Simulation summary

When a Ga atom (bonded to 4 O; 3.51 Å from the defect) at an O vacancy holding one H (charge -1; as H on metal; the missing O was bonded to 4 In; nearest metals In at 1.9 Å, In at 2.0 Å, In at 2.5 Å, In at 2.7 Å and Ga at 3.6 Å) in amorphous InGaZnO₄ with a low mass density of 5.53 g cm⁻³ is calculated with r2SCAN (remark: such values missed their lab check; a learned potential made the glass; metals trap two of the electrons, and in HSE06 such forms are almost never as stable as charge +1; includes a lasting rearrangement of the glass), the ⁷¹Ga C_Q is -12.0 MHz and the EFG asymmetry parameter η is 0.59.